First-principles data

monoclinic NaMnF4 (space group P21/c); r²SCAN+U; net magnetization: 0.67 μB per atom
monoclinic NaZr2TiF11 (space group C2/m); r²SCAN+U; net magnetization: 0.13 μB per atom
orthorhombic CaNb3O6 (space group Immm); r²SCAN; net magnetization: 0.00 μB per atom
orthorhombic Ba2Ti5O9 (space group Pmm2); r²SCAN+U; net magnetization: 0.00 μB per atom